Simulation summary

Crystal; Space group; Case; Functional; Remark; Result
InPbCsCl6; P312; (0001) plane strained biaxially by +1.5%, remaining dimensions unchanged; WC; -; calculated lowest direct band-gap energy E_dir 3.648 eV
Al6NP4As; P3m1; at 2 GPa; PBEsol; -; atomic volume 18.7 Å³/atom
Cu3CoTi4; I4mm; (001) plane strained biaxially by +1.6%, remaining dimensions unchanged; HSE06; -; "density of electronic states g(E) within roughly 0.2 eV on either side of the Fermi level 0.564 states/eV per atom; energy relative to the unstrained structure 7.031 meV atom⁻¹; mean in-plane stress (negative in compression) 4.772 GPa"
Mg2VO3; Immm; -; N12-SX; -; magnetic moment per atom 0.00 Bohr magnetons per atom
Al2TeO6; P-31m; -; LDA; -; CBM effective mass 0.34 m_e
B5N2Sb3; Cm; -; optPBE-vdW; doubtful: it includes the strain energy of another functional's geometry; formation energy from the elements 0.58 eV/atom
CuAl; Cmcm; -; r2SCAN; -; "density of electronic states g(E) within roughly 0.2 eV on either side of the Fermi level 0.241 states/eV per atom; avg. Fermi velocity vF 10.87 10⁵ m/s"
Zr3As4; I-43d; -; PET-OMat-S (machine-learned potential); -; min. optical phonon freq. at Γ (imag. as negative) 76.36 1/cm
Ag4NiIn3; P2/m; +3% biaxial strain in the (100) plane; OFR2; -; density of electronic states g(E) within roughly 0.2 eV on either side of the Fermi level 0.364 states/eV per atom
Ni5Cd; Cmmm; -; SevenNet-0 (machine-learned potential); -; K0 148 GPa
Co4WTi5; P4/mmm; at 5 GPa; PBEsol; -; atomic volume 12.9 Å³/atom
Al4Ni3Ag; P4/mmm; -; SevenNet-0 (machine-learned potential); -; "elastic stiffness coefficient c44 57.38 GPa; ν (Hill average) 0.388; longitudinal sound speed in the polycrystalline material 5.526 km/s; polycrystalline shear wave velocity 2.361 km/s; Debye temperature (elastic) 336.8 K"